{"compound": "tetragonal Sb1 Se8 V4", "space_group": "I-4m2", "system": "point defect H_i^0, supercell of 26 atoms", "method": "PBEsol+DMFT", "maximum dynamically screened moment of a d shell in the paramagnetic state [μB]": 1.037, "largest unscreened (instantaneous) d-shell local moment [μB]": 2.054}
{"compound": "TaPdNiTe3", "space_group": "P21/m", "method": "PBEsol+DMFT", "maximum dynamically screened moment of a d shell in the paramagnetic state [μB]": 0.046, "largest unscreened (instantaneous) d-shell local moment [μB]": 0.978, "quasiparticle mass renormalization": 1.089}
{"compound": "w-indium mononitride", "system": "point defect Ru_In, 1-in-24 replacement", "method": "PBEsol+DMFT", "maximum dynamically screened moment of a d shell in the paramagnetic state [μB]": 0.057, "largest unscreened (instantaneous) d-shell local moment [μB]": 1.371}
{"compound": "tetragonal Co1 Ni1 Pt4", "space_group": "P4/mmm", "system": "(110) slab, t_film = 7.7 Å", "method": "PBEsol+DMFT", "maximum dynamically screened moment of a d shell in the paramagnetic state [μB]": 1.836, "largest unscreened (instantaneous) d-shell local moment [μB]": 2.012}
{"compound": "Ti8Co7Ir", "space_group": "I4/mmm", "method": "PBEsol+DMFT", "maximum dynamically screened moment of a d shell in the paramagnetic state [μB]": 0.706, "largest unscreened (instantaneous) d-shell local moment [μB]": 1.619, "quasiparticle mass renormalization": 1.764}
{"compound": "NbCo3", "space_group": "Fmmm", "method": "PBEsol+DMFT", "maximum dynamically screened moment of a d shell in the paramagnetic state [μB]": 0.465, "largest unscreened (instantaneous) d-shell local moment [μB]": 1.733, "quasiparticle mass renormalization": 1.721}
{"compound": "monoclinic Bi1 Mn1 Se3", "space_group": "P2_1/m", "system": "(100) slab, t_film = 12.0 Å", "method": "PBEsol+DMFT", "maximum dynamically screened moment of a d shell in the paramagnetic state [μB]": 3.839, "largest unscreened (instantaneous) d-shell local moment [μB]": 3.966}
{"compound": "Cr2Ta2C3", "space_group": "P-1", "system": "neutral Cr interstitial, 35-atom cell", "method": "PBEsol+DMFT", "maximum dynamically screened moment of a d shell in the paramagnetic state [μB]": 0.320, "largest unscreened (instantaneous) d-shell local moment [μB]": 1.923}
{"compound": "trigonal Mn3 Se4 Te2", "space_group": "P3m1", "method": "PBEsol+DMFT", "maximum dynamically screened moment of a d shell in the paramagnetic state [μB]": 3.277, "largest unscreened (instantaneous) d-shell local moment [μB]": 3.494}
{"compound": "BaRhSbO6", "space_group": "P312", "system": "S substituting for O, 16.7% S", "method": "PBEsol+DMFT", "maximum dynamically screened moment of a d shell in the paramagnetic state [μB]": 0.903, "largest unscreened (instantaneous) d-shell local moment [μB]": 1.618}
{"compound": "Mn2Fe4CoNi5", "space_group": "Pmm2", "method": "PBEsol+DMFT", "maximum dynamically screened moment of a d shell in the paramagnetic state [μB]": 2.627, "largest unscreened (instantaneous) d-shell local moment [μB]": 3.061}
{"compound": "monoclinic ordered Hf0.75Ti0.25O2", "space_group": "Pm", "system": "point defect P_O (site 4 of 8), 1-in-32 replacement", "method": "PBEsol+DMFT", "maximum dynamically screened moment of a d shell in the paramagnetic state [μB]": 0.424, "largest unscreened (instantaneous) d-shell local moment [μB]": 1.242}
{"compound": "cubic Cu3 La1 O4", "space_group": "Pm-3n", "method": "PBEsol+DMFT", "maximum dynamically screened moment of a d shell in the paramagnetic state [μB]": 0.133, "largest unscreened (instantaneous) d-shell local moment [μB]": 0.626}
{"compound": "cubic Cr1 Ga2 Ir1", "space_group": "Fm-3m", "system": "point defect Al_Ga, 1-in-16 replacement", "method": "PBEsol+DMFT", "maximum dynamically screened moment of a d shell in the paramagnetic state [μB]": 3.161, "largest unscreened (instantaneous) d-shell local moment [μB]": 3.464}
{"compound": "monoclinic calcium metavanadate", "space_group": "C2/m", "system": "point defect C_O (site 3 of 3), 1-in-18 replacement", "method": "PBEsol+DMFT", "maximum dynamically screened moment of a d shell in the paramagnetic state [μB]": 0.320, "largest unscreened (instantaneous) d-shell local moment [μB]": 1.533}
{"compound": "Co1 Ru4", "system": "slab cut parallel to the (0001) plane, ~11 Å thick ({111} of the parent cubic lattice)", "method": "PBEsol+DMFT", "maximum dynamically screened moment of a d shell in the paramagnetic state [μB]": 0.524, "largest unscreened (instantaneous) d-shell local moment [μB]": 1.610, "quasiparticle mass renormalization": 1.415}